Simulation summary

compound	space group	functional	energy barrier for interlayer sliding [meV/Å^2]	sliding barrier ΔE_slide (larger value if there are two inequivalent gaps) [meV/Å^2]
Hf2TaCl	R-3m	r²SCAN+rVV10	1.11	1.11
Si2C2O3F6	P321	r²SCAN+rVV10	0.48	0.48
Ba2YCu2Si2	R-3m	r²SCAN+rVV10	0.21	0.21
TaTe2	P-1	r²SCAN+D4	1.78	1.78
Sr2C13O2	P321	r²SCAN+rVV10	0.02	0.02
Ta2S	P4/ncc	r²SCAN+rVV10	0.99	0.99
Y2N	R-3m	r²SCAN+rVV10	5.21	5.21
Cu16Al16Si4O41	P1	r²SCAN+U+rVV10	1.22	1.22